We ran r2SCAN meta-GGA on GaInK2Te4 in I-4 (remark: doubtful: the cell and its end members may not have kept one structure) and found that its energy of mixing from KGaTe2 and KInTe2 in the I-42d structure is 1.547 meV/atom.